DFT results

At the HSE06 level, eta-AuSn4(100) in Ccce (6.6 Å thick) (remark: doubtful: the k-mesh, or the interpolation on it, may be too coarse) shows a density of states within about 0.2 eV of the Fermi level of 0.293 states/eV per atom.

According to r2SCAN, MoPt2-type WPt2 has a density of states within about 0.2 eV of the Fermi level of 0.535 states/eV per atom and a mean Fermi velocity of 5.834 10⁵ m/s.

At the MS-PBEl level, Cu3In(0001) in P6_3/mmc (10.7 Å thick) shows a density of states within about 0.2 eV of the Fermi level of 0.353 states/eV per atom.

According to HSE12, Zr4RhGa(100) in I422 (13.3 Å thick) has a density of states within about 0.2 eV of the Fermi level of 0.537 states/eV per atom.

According to PBEsol, Ta3W3Mo2 in Immm has a density of states within about 0.2 eV of the Fermi level of 0.461 states/eV per atom, a shear modulus (Hill average) of 115.8 GPa, a Young's modulus (Hill average) of 303.9 GPa, a Poisson's ratio (Hill average) of 0.312, a longitudinal speed of sound in a polycrystal of 5.071 km/s and a transverse speed of sound in a polycrystal of 2.652 km/s.

At the HSE03 level, zirconium monosulfide(100) in P4/nmm (12.5 Å thick) shows a density of states within about 0.2 eV of the Fermi level of 0.421 states/eV per atom.

At the HSE06 level, NiCu2Sn4(010) in C2/m (8.2 Å thick) (remark: doubtful) shows a density of states within about 0.2 eV of the Fermi level of 0.397 states/eV per atom.

At the PBEsol level, a (110)-oriented slab of Pd8Cu (~12 Å thick ({100} of the parent cubic lattice), outermost Pd replaced by Au) shows a density of states within about 0.2 eV of the Fermi level of 1.116 states/eV per atom.

At the r2SCAN level, Ba2AgO4(001) in I4/mmm (19.3 Å thick) shows a density of states within about 0.2 eV of the Fermi level of 0.143 states/eV per atom.

At the r2SCAN level, Ti8Zn(001) in I4/mmm (7.8 Å thick) shows a density of states within about 0.2 eV of the Fermi level of 1.138 states/eV per atom.

According to HSE06, YPo(10-10) in Fm-3m (3.8 Å thick) has a density of states within about 0.2 eV of the Fermi level of 0.645 states/eV per atom.

According to HLE17, the (101) surface of ScV2Ga4 in I4/mmm (4.0 Å film) has a density of states within about 0.2 eV of the Fermi level of 1.064 states/eV per atom.

According to PBEsol, the (001) surface of NiV2S4 in C2/m (15.6 Å film) has a density of states within about 0.2 eV of the Fermi level of 0.757 states/eV per atom.

According to r2SCAN, IrGaGe2(001) in Cmcm (11.7 Å thick) has a density of states within about 0.2 eV of the Fermi level of 0.312 states/eV per atom.

At the BEEF-vdW level, the (100) surface of MoRh2 in Pnma (4.7 Å film) shows a density of states within about 0.2 eV of the Fermi level of 1.148 states/eV per atom.

According to HISS+SOC, a (100)-oriented slab of ScZrIn (around 8 Å in thickness) has a density of states within about 0.2 eV of the Fermi level of 0.675 states/eV per atom.